Computed values

Te2SO7 (#31) was studied in r2SCAN (remark: without LO-TO splitting), where its highest-frequency Γ mode without LO–TO splitting equals 1187 cm⁻¹.

ZnSiO3 (#62) was studied in r2SCAN (remark: without LO-TO splitting), where its highest-frequency Γ mode without LO–TO splitting equals 844 cm⁻¹.

Within HSE06, GeBO3 (#14) (remark: without LO-TO splitting) is found to have a highest-frequency Γ mode without LO–TO splitting of 1435 cm⁻¹.

Mg3Te2Se2 (#14) was studied in HSEsol (remark: without LO-TO splitting), where its highest-frequency Γ mode without LO–TO splitting equals 338 cm⁻¹.

Na2CuTiO4 (#12) was studied in r²SCAN+U (remark: without LO-TO splitting), where its highest-frequency Γ mode without LO–TO splitting equals 633 cm⁻¹.

Within r2SCAN, TiSi5O12 (#5) (remark: without LO-TO splitting) is found to have a highest-frequency Γ mode without LO–TO splitting of 1202 cm⁻¹.

Within r²SCANh, SiN (#61) (remark: without LO-TO splitting) is found to have a highest-frequency Γ mode without LO–TO splitting of 996 cm⁻¹.

Within r²SCAN+U, LiNbO3-type FeScO3 (R3c) (remark: without LO-TO splitting) is found to have a highest-frequency Γ mode without LO–TO splitting of 649 cm⁻¹.